{"formula": "Sn₂ZnPdBa", "sg": "#129", "xc": "r2SCAN meta-GGA", "average volume per atom [Å3/atom]": 25}
{"formula": "gamma-AlLiO₂", "xc": "r2SCAN meta-GGA", "shear modulus [GPa]": 54.7, "Young's modulus [GPa]": 139, "Poisson ratio (ν)": 0.27, "mass per unit volume [g/cm3]": 2.63, "hydrostatic bulk modulus [GPa]": 100, "elastic anisotropy (universal index)": 0.32, "experiment": "density 2.55 g/cm³ (γ)"}
{"formula": "MgY₂LaO", "sg": "#123", "xc": "r2SCAN meta-GGA", "closest Y–O contact distance [Å]": 2.42, "closest La–O contact distance [Å]": 2.56, "closest La–Mg contact distance [Å]": 3.43}
{"formula": "ThK₃Cl₇", "sg": "#8", "xc": "r²SCAN+rVV10", "energy separation between the two highest valence bands [eV]": 0.01}
{"formula": "VCs₃F₆", "sg": "#14", "xc": "HSE06 hybrid DFT", "theoretical energy gap [eV]": 3.7}
{"formula": "Al₃Pd₄Ca", "sg": "#166", "xc": "r2SCAN meta-GGA", "elastic tensor component C11 [GPa]": 198, "elastic tensor component C12 [GPa]": 92.6, "elastic tensor component C13 [GPa]": 59.6, "elastic tensor component C33 [GPa]": 76.8, "elastic tensor component C44 [GPa]": 41.7, "elastic tensor component C14 [GPa]": -11.8}
{"formula": "W₂LaTlO₈", "sg": "#12", "xc": "HSE06 hybrid DFT", "theoretical E_g (direct) [eV]": 4.07, "theoretical band gap with SOC [eV]": 3.96, "theoretical SOC-corrected minimum direct gap [eV]": 4.00}
{"formula": "UBaRbSe₄", "sg": "#107", "xc": "r²SCAN+rVV10", "average volume per atom [Å3/atom]": 34}
{"formula": "C₃HF₆KO₄S₂", "sg": "#15", "xc": "r²SCAN+rVV10", "number of electrons in occupied 2p states per O atom": 4.8, "mean energy of the filled oxygen 2p states measured from the valence band edge [eV]": -3.19, "number of electrons in occupied 3p states per S atom": 1.7, "mean energy of the filled sulfur 3p states measured from the valence band edge [eV]": -6.74, "number of electrons in occupied 2p states per F atom": 5.1, "mean energy of the filled fluorine 2p states measured from the valence band edge [eV]": -5.75}
{"formula": "C₂H₄N₈O₆", "sg": "#2", "xc": "r²SCAN+rVV10", "bulk modulus K [GPa]": 16}
{"formula": "MoNi3Zn2", "sg": "P4/mmm", "xc": "r2SCAN meta-GGA", "ρ × λ (worst axis) [×10⁻¹⁶ Ω m²]": 11.7}
{"formula": "C₁₆H₈O₁₀V₂", "sg": "#98", "xc": "r²SCAN+rVV10 shifted to the HSE06 gap", "real part of the refractive index at 589 nm with the electric field perpendicular to c": 1.47, "refractive index along the c axis at 589 nm": 1.61}
{"formula": "Al₂PtPdTi₂", "sg": "#187", "xc": "r2SCAN meta-GGA", "magnetization M [Bohr magnetons per atom]": 0.0}
{"formula": "AlNiCoFe", "sg": "#216", "xc": "r2SCAN meta-GGA", "average volume per atom [Å3/atom]": 12}
{"formula": "NiH₆I₂", "sg": "#12", "xc": "HSE06 hybrid DFT", "theoretical E_g (direct) [eV]": 2.67, "theoretical band gap with SOC [eV]": 2.38, "theoretical SOC-corrected minimum direct gap [eV]": 2.63}
{"formula": "TaScLa₂O₇", "sg": "#74", "xc": "r2SCAN meta-GGA", "hole mass along the a-axis [m_e]": 0.86, "b-axis hole mass m_h,b [m_e]": 3.4, "effective hole mass along the crystallographic c axis [m_e]": 4.0}
{"formula": "Pt₄MgSc₃", "sg": "#123", "xc": "r2SCAN meta-GGA", "unscreened free-carrier plasma energy ħω_p [eV]": 6.90, "lowest plasmon energy ħω_pl [eV]": 11.88, "LSPR quality factor −ε′/ε″ (λ = 633 nm)": 1.5, "solar absorptance α_s (opaque) [%]": 29, "T_lum (film thickness 10 nm) [%]": 57, "width of the hyperbolic frequency range [eV]": 0.00}
{"formula": "HgCrBr3", "sg": "R-3", "xc": "r²SCAN+U+rVV10", "average partial charge on mercury by Bader partitioning [e]": 0.03, "average partial charge on chromium by Bader partitioning [e]": 1.47, "average partial charge on bromine by Bader partitioning [e]": -0.50}
{"formula": "VTiPb₂O₆", "sg": "#107", "xc": "r²SCAN+U", "average volume per atom [Å3/atom]": 13}
{"formula": "ThCeBa₂S₆", "sg": "#14", "xc": "r²SCAN+rVV10", "average partial charge on barium by Bader partitioning [e]": 1.53, "average partial charge on cerium by Bader partitioning [e]": 1.98, "average partial charge on thorium by Bader partitioning [e]": 2.36, "average partial charge on sulfur by Bader partitioning [e]": -1.23}
{"formula": "Na3Sc3NpSe8", "sg": "R-3m", "xc": "r²SCAN+rVV10", "closest Sc–Se contact distance [Å]": 2.72, "closest Np–Se contact distance [Å]": 2.81, "closest Na–Se contact distance [Å]": 2.97}
{"formula": "CoSc₃", "sg": "#71", "xc": "r2SCAN meta-GGA", "E_form [eV per atom]": -0.1}
{"formula": "Ir₃Rh₃Mg₂B₄", "sg": "#6", "xc": "r2SCAN meta-GGA", "bare plasma frequency ω_pl [eV]": 4.06, "rms Fermi velocity ⟨v_F²⟩^(1/2) [×10⁵ m/s]": 6.66, "product of resistivity and mean free path [×10⁻¹⁶ Ω m²]": 20.4, "lowest free-carrier plasma energy [eV]": 3.75, "maximum plasma energy ħω_p [eV]": 4.23, "ρ × λ (best axis) [×10⁻¹⁶ Ω m²]": 18.9}
{"formula": "CaFeBN", "sg": "P4/nmm", "xc": "r2SCAN meta-GGA", "unscreened free-carrier plasma energy ħω_p [eV]": 2.65, "lowest bare plasma energy over all polarisations [eV]": 2.16, "lowest plasmon energy ħω_pl [eV]": 13.61, "solar absorptance α_s (opaque) [%]": 58, "T_lum (film thickness 10 nm) [%]": 46, "width of the hyperbolic frequency range [eV]": 0.00}